RuIr (P-6m2) by vdW-DF2 -> DOS within ~0.4 eV of E_F 0.963 states/eV per atom
ReRuB4 (P-6m2), Mn_Ru center, 1 of 4 replaced by LDA -> DOS within ~0.4 eV of E_F 0.213 states/eV per atom
Hf3CN2 (P6_322) by LAK -> DOS within ~0.4 eV of E_F 0.244 states/eV per atom
YSe (I4/mmm), neutral Y_i center, biaxially strained by -2% in the (001) plane, cell of 32 atoms by LDA -> DOS within ~0.4 eV of E_F 0.486 states/eV per atom
YSc5N6 (P-3m1) by PBE -> DOS within ~0.4 eV of E_F 0.036 states/eV per atom
TiNbCN (P3m1), W_Ti center, 1 of 9 replaced by PBE -> DOS within ~0.4 eV of E_F 0.340 states/eV per atom
TaNb3V2N6 (P3m1) by r2SCAN -> DOS within ~0.4 eV of E_F 0.143 states/eV per atom
ordered IrAl0.25Ga0.75 (Im-3m) by PBE (remark: doubtful) -> DOS within ~0.4 eV of E_F 0.338 states/eV per atom
TiTa7Al2C6 (P3m1), N_C center (site 2 of 6), N doping level: 16.7% by LDA -> DOS within ~0.4 eV of E_F 0.354 states/eV per atom
NbWS2Se2 (P-6m2), neutral O_i center, 24-atom supercell by PBE (remark: doubtful) -> DOS within ~0.4 eV of E_F 0.467 states/eV per atom
NbCo2Ni (P4/mmm), Zr_Nb center, Zr doping level: 25% by r2SCAN -> DOS within ~0.4 eV of E_F 0.406 states/eV per atom, total spin magnetic moment of the cell 4.216 μ_B, largest local spin magnetic moment μ_spin 0.736 μ_B
Ni2In3 (P-3m1) by r2SCAN -> DOS within ~0.4 eV of E_F 0.342 states/eV per atom
β-AgMgSb (P4/nmm) by revPBE -> DOS within ~0.4 eV of E_F 0.297 states/eV per atom
HfNbCN (P3m1), H substituting for N, 1 in 9 by PBEsol -> DOS within ~0.4 eV of E_F 0.260 states/eV per atom
PdCd3 (Pm-3m) by SCAN -> DOS within ~0.4 eV of E_F 0.304 states/eV per atom
CoAg3 (Pm-3m) by r2SCAN (remark: not the ground state) -> DOS within ~0.4 eV of E_F 1.276 states/eV per atom, spin polarization ratio near the Fermi energy -78.41 %, largest local spin magnetic moment μ_spin 2.018 μ_B
PtPdSi (I-4m2), neutral v_Si center, 24-atom supercell by r2SCAN -> DOS within ~0.4 eV of E_F 0.277 states/eV per atom
Ta2NbWC4 (P3m1) by SCAN -> DOS within ~0.4 eV of E_F 0.241 states/eV per atom
Si2CGe (Pmm2) by vdW-DF-cx -> DOS within ~0.4 eV of E_F 0.093 states/eV per atom
HfN (P6_3/mmc), neutral v_N center, biaxially strained by -3% in the (0001) plane, cell of 36 atoms by PBE -> DOS within ~0.4 eV of E_F 0.305 states/eV per atom
C14 ScFe2, Cu_Fe center (site 1 of 2), Cu doping level: 4.17% by PBEsol -> DOS within ~0.4 eV of E_F 0.972 states/eV per atom, spin polarization ratio near the Fermi energy -1.30 %, total spin magnetic moment of the cell 27.13 μ_B, largest local spin magnetic moment μ_spin 1.509 μ_B
Mg10InAs (Amm2), neutral As_Mg center (site 3 of 7), 36-atom supercell by PBEsol -> DOS within ~0.4 eV of E_F 0.411 states/eV per atom
rock-salt ZrN (Fm-3m), neutral Zr vacancy, 32-atom cell by r²SCAN+SOC -> DOS within ~0.4 eV of E_F 0.313 states/eV per atom
Ge4SnC3 (P3m1) by PBE -> DOS within ~0.4 eV of E_F 0.171 states/eV per atom